Relaxed structures from a DFT study of the gas-phase reaction Hf(CH3O)(MeCp)2(CH3) + Si(O)(OSiH3)2 → Hf(OSi(CH3)(OSiH3)2)(CH3O)(MeCp)2; second reactant: a molecular model of a silanone, surface modeled: silica

They can include metastable forms and fragments. Learned potentials proposed many of the starting structures.

A free molecule (14 C, 26 H, 1 Hf, 4 O and 3 Si atoms, singlet), relaxed in ωB97X-D3(BJ):
48
pbc="F F F"
Hf -0.935 -0.104 0.398
C -2.675 0.386 -2.671
H -3.142 -0.608 -2.619
H -1.703 0.281 -3.172
H -3.318 1.031 -3.292
C -2.507 0.978 -1.303
C -1.554 1.955 -0.919
H -0.78 2.373 -1.561
C -1.769 2.28 0.449
H -1.181 2.985 1.036
C -2.83 1.485 0.925
H -3.235 1.491 1.936
C -3.273 0.662 -0.153
H -4.094 -0.055 -0.123
C 1.152 -0.919 3.194
H 2.024 -1.128 2.561
H 1.159 0.154 3.43
H 1.268 -1.485 4.132
C -0.122 -1.312 2.507
C -1.413 -0.778 2.769
H -1.639 -0.003 3.503
C -2.357 -1.469 1.959
H -3.434 -1.307 1.951
C -1.649 -2.39 1.158
H -2.08 -3.054 0.409
C -0.269 -2.286 1.494
H 0.546 -2.85 1.041
C -0.219 -2.211 -1.944
H 0.714 -2.182 -2.534
H -0.155 -3.08 -1.262
H -1.057 -2.39 -2.645
O -0.396 -1.017 -1.252
C 2.547 3.075 0.867
H 3.433 3.501 0.374
H 2.779 2.93 1.933
H 1.727 3.807 0.791
Si 2.058 1.474 0.085
O 0.794 0.81 0.816
O 1.725 1.752 -1.502
Si 1.864 0.907 -2.893
H 2.834 1.593 -3.786
H 2.355 -0.472 -2.643
H 0.553 0.846 -3.586
O 3.344 0.45 0.133
Si 3.648 -1.15 0.024
H 4.617 -1.401 -1.072
H 2.408 -1.923 -0.241
H 4.239 -1.63 1.302

The reactants' complex (14 C, 26 H, 1 Hf, 4 O and 3 Si atoms, singlet), relaxed in ωB97X-D3(BJ):
48
pbc="F F F"
Hf 0.681 1.095 -0.659
C 0.013 -1.249 -0.091
H 0.415 -0.639 0.741
H 0.785 -1.79 -0.646
H -0.742 -0.771 -0.735
C 2.963 -0.7 1.486
H 2.531 -1.671 1.205
H 2.44 -0.344 2.386
H 4.016 -0.871 1.758
C 2.881 0.302 0.366
C 2.922 0.016 -1.037
H 2.963 -0.979 -1.48
C 2.935 1.236 -1.745
H 2.934 1.344 -2.829
C 2.836 2.29 -0.802
H 2.831 3.355 -1.029
C 2.836 1.706 0.499
H 2.811 2.249 1.443
C -2.845 0.956 -0.789
H -2.662 0.715 -1.847
H -3.767 1.557 -0.74
H -3.018 0.025 -0.226
C -1.7 1.711 -0.172
C -1.109 1.394 1.085
H -1.426 0.529 1.687
C -0.085 2.333 1.349
H 0.535 2.363 2.244
C -0.033 3.246 0.257
H 0.628 4.108 0.168
C -1.04 2.866 -0.671
H -1.253 3.365 -1.617
C -0.541 1.126 -3.69
H -1.089 0.213 -3.981
H 0.149 1.389 -4.512
H -1.274 1.946 -3.579
O 0.164 0.91 -2.507
O -2.169 -1.412 1.697
Si -1.119 -2.334 1.029
O -0.02 -3.043 2.052
Si 0.112 -2.572 3.619
H 0.332 -1.099 3.717
H 1.323 -3.237 4.174
H -1.062 -2.946 4.442
O -1.667 -3.522 0.024
Si -3.242 -3.73 -0.391
H -3.296 -4.855 -1.363
H -4.096 -4.065 0.775
H -3.782 -2.516 -1.064
